Computed values

With WC, we obtain for LuAlLa2O6 (Pm) (uniaxial strain ∥ [001]: +2%, transverse dimensions constant) (remark: doubtful) a hole effective mass mh* harmonically averaged over directions of 2.961 m_e.